| Formula | Space group | Case | Theory | Remark | Orientationally averaged effective hole mass (harmonic average) [m0] |
|---|---|---|---|---|---|
| boron nitride | #187 | 2D sheet, 2-layer stack | GLLB-SC | - | 2.998 |
| Mo4S3TeSe4 | #6 | - | GLLB-SC | - | 1.149 |
| monoclinic indium monoselenide | - | 2D sheet, 3-layer stack | PBE+D3(BJ) | - | 0.823 |
| Ba4F4ICl3 | #107 | - | PBEsol | doubtful | 1.474 |
| InScO3 | #148 | - | LDA | - | 1.758 |
| Ca2SbCl | #156 | - | PBE | doubtful | 0.789 |
| Ta2ScYO8 | #3 | - | PBEsol | doubtful | 2.752 |
| Sn2SrPbO6 | #123 | - | PBE | doubtful | 1.382 |